Computed values

PBEsol on r2SCAN+rVV10 geometries gives a shorted capacitor of polar (Pca21) ZrO2 (001) between Mo(110) electrodes (8 cation planes thick, bcc Mo strained to fit the film, abrupt single-domain model, polarization counted from cubic fluorite, with 1/2 O removed and 1/2 F added for each outermost cation at its top interface, polarized toward the top interface) (remark: not checked against measurements; includes any change in the interface's reconstruction) an energy change from the stoichiometric interface (relative to O2 and F2 at 0 K, uncorrected) of 0.24 eV per O replaced.